[r2SCAN] tetragonal ZrOS (space group P4/nmm, tetragonal), neutral interstitial Li, 24-site supercell: largest displacement magnitude among host-lattice atoms = 0.096 Å
[r2SCAN] β-K2CO3 (space group C2/c), neutral Cu interstitial, 36-atom cell: largest displacement magnitude among host-lattice atoms = 1.447 Å
[r2SCAN] HgZnS2 (space group R3m), neutral O interstitial, 28-atom cell: largest displacement magnitude among host-lattice atoms = 0.587 Å
[r2SCAN+D3(BJ)] TiNbS4 (space group P-6m2, hexagonal), neutral missing S atom (next to 3 Ti), 24-site supercell (remark: doubtful: the cells may differ in a second way, such as a distortion that only some of them made, so their differences needn't come from the stated change): largest displacement magnitude among host-lattice atoms = 0.962 Å
[PBEsol] cubic SnBaO3, neutral interstitial Li, 35-site supercell: largest displacement magnitude among host-lattice atoms = 0.371 Å
[PBE] SnCSi6 (space group P-42m, tetragonal), neutral interstitial Cu, 32-site supercell: largest displacement magnitude among host-lattice atoms = 2.127 Å
[PBEsol] Ga4Ba7As9 (space group Pmmn, orthorhombic), neutral missing As atom (site 5 of 5), 40-site supercell: largest displacement magnitude among host-lattice atoms = 0.540 Å
[PBE] CsCl-type CsI, neutral native I interstitial, 32-site supercell: largest displacement magnitude among host-lattice atoms = 0.974 Å
[r2SCAN] Zn2CdMg2O5 (space group Cm, monoclinic), neutral native Cd interstitial, 30-site supercell: largest displacement magnitude among host-lattice atoms = 2.392 Å
[PBEsol] ScNbC2 (space group R-3m), neutral O interstitial, 28-atom cell: largest displacement magnitude among host-lattice atoms = 0.139 Å
[r2SCAN] Nb3CN2 (space group Amm2, orthorhombic), neutral native C interstitial, 30-site supercell: largest displacement magnitude among host-lattice atoms = 0.193 Å
[r2SCAN] ordered W0.375Mo0.625N (space group Pm, monoclinic), neutral interstitial O, 32-site supercell: largest displacement magnitude among host-lattice atoms = 0.546 Å
[rVV10] TaWSSe3 (space group P3m1), neutral O interstitial, 24-atom cell: largest displacement magnitude among host-lattice atoms = 0.503 Å
[PBE] C15 Zn2Hf (space group Fd-3m, cubic), neutral interstitial H, 24-site supercell: largest displacement magnitude among host-lattice atoms = 0.106 Å
[PBE+D3(BJ)] ordered Cd0.5Hg0.5I2 (space group P-4m2, tetragonal), neutral interstitial H, 24-site supercell: largest displacement magnitude among host-lattice atoms = 0.283 Å
[PBEsol] Al (space group Fm-3m), neutral O interstitial, 27-atom cell: largest displacement magnitude among host-lattice atoms = 0.132 Å
[PBE] Pd3PtSiGe3 (space group Pm, monoclinic), neutral native Ge interstitial, 32-site supercell: largest displacement magnitude among host-lattice atoms = 2.066 Å
[PBEsol] ordered Hf0.25Zr0.75O2 (space group I-42m, tetragonal), neutral interstitial H, 24-site supercell: largest displacement magnitude among host-lattice atoms = 0.523 Å
[r2SCAN] InZr2C MAX phase (space group P63/mmc, hexagonal), neutral native Zr interstitial, 32-site supercell: largest displacement magnitude among host-lattice atoms = 1.791 Å
[PBEsol] AgMo2KC2 (space group P-6m2, hexagonal), neutral native Ag interstitial, 24-site supercell: largest displacement magnitude among host-lattice atoms = 0.928 Å
[PBE] Al6Cu (space group C2/m, monoclinic), neutral interstitial O, 28-site supercell: largest displacement magnitude among host-lattice atoms = 0.167 Å
[PBE] ordered Hf0.75Zr0.25O2 (space group P-42m, tetragonal), neutral native Hf interstitial, 24-site supercell: largest displacement magnitude among host-lattice atoms = 2.517 Å
[PBEsol] Li15Si4 (space group I-43d), neutral Si interstitial, 38-atom cell: largest displacement magnitude among host-lattice atoms = 2.501 Å
[PBEsol] wurtzite AlAs (space group P63mc), neutral Al interstitial, 36-atom cell: largest displacement magnitude among host-lattice atoms = 0.106 Å